CoPtNi2Al4 (P4mm), (110) surface, 10.2 Å film by PBEsol -> work function φ 4.91 eV
IrCo5Al6(010) slab (Cmmm, #65), d_slab = 18.2 Å by PBEsol -> specific surface energy 2.40 J/m²
TaCuGe (Pnma), (001) surface, 14.7 Å film by HSE06 (remark: doubtful: it includes the strain energy of another functional's geometry) -> specific surface energy 2.13 J/m²
PdCo2Ta4Se12, neutral antisite cobalt on the selenium sublattice (site 3 of 6) in a sheet, simulation box of 38 atoms by PBEsol -> total spin moment ms of the cell 1.006 μB, maximum site-projected spin moment 1.093 μB
AgSnCrSe3 (Cmcm, #63) by HSEsol -> maximum site-projected spin moment 3.145 μB
FeNi6 (I4/mmm, #139) by r2SCAN -> density of states N(E) averaged over approximately EF ± 0.2 eV 1.027 states/eV per atom, spin polarization near EF -74.06 %, maximum site-projected spin moment 2.968 μB
VMoMn4 (F-43m, #216), substitutional cobalt impurity at the manganese site, substituted fraction x = 1/16 by r2SCAN -> substitution energy -0.13 eV
HgPb2Br4(110) slab (C2/m, #12), d_slab = 12.7 Å by HSE06 (remark: doubtful: it includes the strain energy of another functional's geometry) -> specific surface energy 0.10 J/m²
Na2CdTiO4(100) slab (I-4, #82), d_slab = 10.2 Å by r2SCAN+D3(BJ)-ATM -> ionization energy 6.21 eV
Ga8P7As (P3m1, #156), substitutional aluminum impurity at the gallium site (site 6 of 8), substituted fraction x = 1/24 by r2SCAN-L (remark: doubtful: it includes the strain energy of another functional's geometry) -> substitution energy -0.46 eV
Sr2YCu3O6, (101)-cut slab, thickness ≈ 11 Å, indices referred to the ordered cell, Au substituted for the outermost Cu by PBEsol -> mean distance to the closest neighbouring atom 2.001 Å, height difference Δz between the highest and lowest atoms 12.72 Å, minimum distance d_min from a substitution site to any atom in the rest of the slab 1.948 Å
YNiP2(100) slab (I-4m2, #119), d_slab = 3.8 Å by HSE06 -> calculated band gap 0.00 eV
CaZn2AlSi (Imm2, #44) by PET-OMat-S (machine-learned potential) (remark: without LO-TO splitting) -> highest Γ-point phonon frequency 352 cm-1
Fe3Ge2 (R-3m, #166) by r2SCAN (remark: doubtful) -> formation energy -0.03 eV/atom
CaAgGe2(001) slab (Pnma, #62), d_slab = 11.1 Å by LDA -> calculated band gap 0.00 eV
Cu3Au-type TiPt3, substitutional cadmium impurity at the titanium site, substituted fraction x = 1/8 by rev-vdW-DF2 (remark: doubtful: it includes the strain energy of another functional's geometry) -> substitution energy 1.83 eV